| formula | space group | theory | remark | result |
|---|---|---|---|---|
| FrLuSe2 | R-3m | DFT-PBEsol | - | hole effective mass (harmonic mean over directions) 0.370 m₀; polycrystalline shear modulus in the Voigt-Reuss-Hill approximation 24.62 GPa; E_Hill 61.30 GPa; c11 71.46 GPa; c12 19.29 GPa |
| GeN2Zn | R-3m | PBEsol+U | - | hole effective mass (harmonic mean over directions) 0.670 m₀ |
| As2BiMg4O12Sb | Amm2 | DFT-r2SCAN | doubtful | hole effective mass (harmonic mean over directions) 3.155 m₀ |
| SnSi5C6 | P-4m2 | r²SCAN+D3(BJ) | doubtful | hole effective mass (harmonic mean over directions) 0.570 m₀ |